Calculated properties

Within r²SCAN, tetragonal ordered BaSe₀.₇₅Te₀.₂₅ (I4/mmm) (uniaxial strain ε = +1% along [110]) is found to have a calculated minimum direct energy gap of 2.227 eV.